A-La2O3, F atom occupying an O lattice site complexed with a Ge atom occupying a La lattice site | HSE06 (remark: shallow levels aren't counted) | highest stable charge 2 e | lowest stable charge -4 e
Ge, substitutional In impurity complexed with a substitutional S impurity | HSE06 (remark: shallow levels aren't counted) | highest stable charge 1 e
C (Fd-3m), Mg on C's site next to Mg on C's site | HSE06 (remark: Mg_C–Mg_C(+2) is lower with its parts further apart; Mg_C–Mg_C(+2) may not be converged; a lower state of Mg_C–Mg_C(+2) may be missing; shallow levels aren't counted) | highest stable charge 2 e
InGaZnO4 (P2/m), Li on Zn's site next to a vacancy of Ga, an ordered alloy | HSE06 (remark: the host may rearrange around Li_Zn–v_Ga(+2); Li_Zn–v_Ga can rearrange into a lower defect; shallow levels aren't counted) | highest stable charge 2 e
monoclinic HfO2, Zr atom occupying a Hf lattice site complexed with an O-site vacancy | HSE06 (remark: shallow levels aren't counted) | highest stable charge 2 e | lowest stable charge -2 e
zinc oxide ZnO, Al atom occupying a Zn lattice site complexed with a Zn-site vacancy | HSE06 (remark: shallow levels aren't counted) | highest stable charge 1 e | lowest stable charge -1 e
aluminum nitride AlN, Ca atom occupying an Al lattice site complexed with a Si atom occupying an Al lattice site | HSE06 (remark: shallow levels aren't counted) | highest stable charge 2 e | lowest stable charge 0 e
magnesium oxide MgO, Na atom occupying a Mg lattice site complexed with a Mg-site vacancy | HSE06 (remark: shallow levels aren't counted) | highest stable charge 1 e | lowest stable charge -3 e
4H-SiC, As atom occupying a Si lattice site complexed with a Cl atom occupying a C lattice site | HSE06 (remark: As_Si–Cl_C(+4) may not be converged; shallow levels aren't counted) | highest stable charge 4 e
HfSiO4 (I41/amd), Si on the Hf site | HSE06 (remark: the host may rearrange around Si_Hf(+2); shallow levels aren't counted) | highest stable charge 2 e
HfZrO4 (Pc), Ti on Hf's site next to interstitial H, an ordered alloy | HSE06 (remark: shallow levels aren't counted) | highest stable charge 2 e | lowest stable charge -3 e
zinc telluride ZnTe, P atom occupying a Te lattice site complexed with interstitial H | HSE06 (remark: shallow levels aren't counted) | highest stable charge 0 e | lowest stable charge -2 e
gallium arsenide GaAs, O atom occupying an As lattice site complexed with interstitial H | HSE06 (remark: shallow levels aren't counted) | highest stable charge 2 e | lowest stable charge 0 e
wurtzite GaN (P63mc), Cd on Ga's site next to interstitial Li | HSE06 (remark: shallow levels aren't counted) | highest stable charge 1 e | lowest stable charge 0 e
sinoite (Si2N2O), F atom occupying an O lattice site complexed with a F atom occupying an O lattice site | HSE06 (remark: shallow levels aren't counted) | highest stable charge 2 e | lowest stable charge -2 e
α-quartz SiO2 (P3221), B on Si's site next to interstitial Li | HSE06 (remark: shallow levels aren't counted) | highest stable charge 1 e